DFT results

1. NbRuAs [F4̄3m]: r²SCAN n-type DOS effective mass 0.65 m₀, electron effective density of states (Nc) at 300 K 1.3e+19 per cm³, energy separation to the next conduction band 1.35 eV, effective mass (holes) 0.64 m₀, hole DOS mass m_dh 2.6 m₀, valence-band effective DOS at 300 K 1e+20 per cm³
2. C15H8BrNS2 [P-1]: r2SCAN+rVV10 n-type DOS effective mass 4.7 m₀, electron effective density of states (Nc) at 300 K 2.6e+20 per cm³, energy separation to the next conduction band 0.12 eV, effective mass (holes) 5.1 m₀, hole DOS mass m_dh 6.2 m₀, valence-band effective DOS at 300 K 3.9e+20 per cm³
3. NaPbF₅ [C2/c]: r²SCAN n-type DOS effective mass 0.91 m₀, electron effective density of states (Nc) at 300 K 2.2e+19 per cm³, energy separation to the next conduction band 1.33 eV, effective mass (holes) 11 m₀, hole DOS mass m_dh 10 m₀, valence-band effective DOS at 300 K 8.3e+20 per cm³
4. Cs₃Dy₂TmSe₆ [C2/m]: r2SCAN+rVV10 n-type DOS effective mass 1.1 m₀, electron effective density of states (Nc) at 300 K 3e+19 per cm³, energy separation to the next conduction band 0.51 eV, effective mass (holes) 0.76 m₀, hole DOS mass m_dh 1.5 m₀, valence-band effective DOS at 300 K 4.5e+19 per cm³
5. Tl₂VF₄ [I4/mmm]: r2SCAN+U n-type DOS effective mass 1.2 m₀, electron effective density of states (Nc) at 300 K 3.2e+19 per cm³, energy difference from the first conduction band to the next with the same spin 0.04 eV, hole DOS mass m_dh 37 m₀, valence-band effective DOS at 300 K 5.6e+21 per cm³, ΔE to next VB (same spin) 0.00 eV
6. AcScUO₆ [P3̄1c]: r²SCAN n-type DOS effective mass 32 m₀, electron effective density of states (Nc) at 300 K 4.5e+21 per cm³, energy separation to the next conduction band 0.00 eV, effective mass (holes) 2.5 m₀, hole DOS mass m_dh 2.7 m₀, valence-band effective DOS at 300 K 1.1e+20 per cm³
7. Cs₃RbCd₂Sn₂ [Pm]: r²SCAN n-type DOS effective mass 0.65 m₀, electron effective density of states (Nc) at 300 K 1.3e+19 per cm³, energy separation to the next conduction band 0.50 eV, effective mass (holes) 1.9 m₀, hole DOS mass m_dh 3.0 m₀, valence-band effective DOS at 300 K 1.3e+20 per cm³
8. CaAg₂Se₂ [P3̄m1]: r²SCAN n-type DOS effective mass 0.15 m₀, electron effective density of states (Nc) at 300 K 1.5e+18 per cm³, energy separation to the next conduction band 2.04 eV, effective mass (holes) 0.75 m₀, hole DOS mass m_dh 2.9 m₀, valence-band effective DOS at 300 K 1.2e+20 per cm³
9. RbMg(CO3)F [P-62m]: r²SCAN n-type DOS effective mass 0.56 m₀, electron effective density of states (Nc) at 300 K 1.1e+19 per cm³, energy separation to the next conduction band 0.75 eV, effective mass (holes) 3.4 m₀, hole DOS mass m_dh 6.3 m₀, valence-band effective DOS at 300 K 4e+20 per cm³
10. Bi₅Nb₂O₁₂ [C2/m]: r²SCAN n-type DOS effective mass 6.9 m₀, electron effective density of states (Nc) at 300 K 4.6e+20 per cm³, energy difference from the first conduction band to the next with the same spin 0.11 eV, effective mass (holes) 2.8 m₀, hole DOS mass m_dh 5.7 m₀, valence-band effective DOS at 300 K 3.4e+20 per cm³
11. Sr₃FeNb₂O₉ [P1̄]: r2SCAN+U n-type DOS effective mass 1.3 m₀, electron effective density of states (Nc) at 300 K 3.6e+19 per cm³, energy difference from the first conduction band to the next with the same spin 0.04 eV, effective mass (holes) 6.7 m₀, hole DOS mass m_dh 14 m₀, valence-band effective DOS at 300 K 1.3e+21 per cm³
12. Ca₂Fe(BO₃)₂ [P1̄]: r2SCAN+U n-type DOS effective mass 9.0 m₀, electron effective density of states (Nc) at 300 K 6.8e+20 per cm³, energy difference from the first conduction band to the next with the same spin 0.09 eV, effective mass (holes) 19 m₀, hole DOS mass m_dh 15 m₀, valence-band effective DOS at 300 K 1.4e+21 per cm³
13. Rb₂CoI₄ [P2₁/m]: r2SCAN+U+rVV10 n-type DOS effective mass 9.4 m₀, electron effective density of states (Nc) at 300 K 7.2e+20 per cm³, energy difference from the first conduction band to the next with the same spin 0.02 eV, effective mass (holes) 3.1 m₀, hole DOS mass m_dh 4.7 m₀, valence-band effective DOS at 300 K 2.5e+20 per cm³
14. Rb₂KAu₃As₂ [R3̄m]: r2SCAN+rVV10 n-type DOS effective mass 0.49 m₀, electron effective density of states (Nc) at 300 K 8.6e+18 per cm³, energy separation to the next conduction band 0.67 eV, effective mass (holes) 0.80 m₀, hole DOS mass m_dh 3.1 m₀, valence-band effective DOS at 300 K 1.4e+20 per cm³
15. Ag₂HgMnCl₆ [R3]: r2SCAN+U+rVV10 n-type DOS effective mass 0.51 m₀, electron effective density of states (Nc) at 300 K 9.1e+18 per cm³, energy difference from the first conduction band to the next with the same spin 0.60 eV, effective mass (holes) 4.2 m₀, hole DOS mass m_dh 5.5 m₀, valence-band effective DOS at 300 K 3.2e+20 per cm³
16. Cs2CaTa2O7 [I4/mmm]: r²SCAN n-type DOS effective mass 1.1 m₀, electron effective density of states (Nc) at 300 K 2.8e+19 per cm³, energy separation to the next conduction band 0.13 eV, effective mass (holes) 3.1 m₀, hole DOS mass m_dh 7.5 m₀, valence-band effective DOS at 300 K 5.2e+20 per cm³
17. PdZrF₆ [P3̄1c]: r²SCAN n-type DOS effective mass 33 m₀, electron effective density of states (Nc) at 300 K 4.7e+21 per cm³, energy difference from the first conduction band to the next with the same spin 0.00 eV, effective mass (holes) 17 m₀, hole DOS mass m_dh 16 m₀, valence-band effective DOS at 300 K 1.6e+21 per cm³
18. Ac₂CuGaO₆ [P4/mmm]: r²SCAN n-type DOS effective mass 1.5 m₀, electron effective density of states (Nc) at 300 K 4.8e+19 per cm³, energy difference from the first conduction band to the next with the same spin 0.83 eV, effective mass (holes) 0.54 m₀, hole DOS mass m_dh 2.2 m₀, valence-band effective DOS at 300 K 8.1e+19 per cm³
19. NaCdInCl₆ [P3̄1c]: r2SCAN+rVV10 n-type DOS effective mass 0.50 m₀, electron effective density of states (Nc) at 300 K 8.8e+18 per cm³, energy separation to the next conduction band 0.46 eV, effective mass (holes) 7.7 m₀, hole DOS mass m_dh 16 m₀, valence-band effective DOS at 300 K 1.6e+21 per cm³
20. Tl₂HgSnTe₄ [I4̄2m]: r2SCAN+rVV10 n-type DOS effective mass 0.40 m₀, electron effective density of states (Nc) at 300 K 6.3e+18 per cm³, energy separation to the next conduction band 1.76 eV, effective mass (holes) 0.42 m₀, hole DOS mass m_dh 0.48 m₀, valence-band effective DOS at 300 K 8.3e+18 per cm³
21. Rb₂TlMo₃F₁₂ [C2/m]: r2SCAN+U n-type DOS effective mass 2.5 m₀, electron effective density of states (Nc) at 300 K 1e+20 per cm³, energy difference from the first conduction band to the next with the same spin 0.12 eV, energy distance to the bottom of the conduction band of opposite spin 0.01 eV, effective mass (holes) 4.2 m₀, hole DOS mass m_dh 6.2 m₀
22. KBiTeO₆ [P312]: r²SCAN n-type DOS effective mass 0.64 m₀, electron effective density of states (Nc) at 300 K 1.3e+19 per cm³, energy separation to the next conduction band 2.91 eV, effective mass (holes) 11 m₀, hole DOS mass m_dh 15 m₀, valence-band effective DOS at 300 K 1.4e+21 per cm³
23. Rb₂NbI₅Br [I4mm]: r2SCAN+rVV10 n-type DOS effective mass 1.8 m₀, electron effective density of states (Nc) at 300 K 6.2e+19 per cm³, energy difference from the first conduction band to the next with the same spin 0.06 eV, effective mass (holes) 11 m₀, hole DOS mass m_dh 7.4 m₀, valence-band effective DOS at 300 K 5.1e+20 per cm³
24. C₂₆H₁₆N₂S₂ [P1̄]: r2SCAN+rVV10 n-type DOS effective mass 4.0 m₀, electron effective density of states (Nc) at 300 K 2e+20 per cm³, energy separation to the next conduction band 0.46 eV, effective mass (holes) 1.5 m₀, hole DOS mass m_dh 8.1 m₀, valence-band effective DOS at 300 K 5.8e+20 per cm³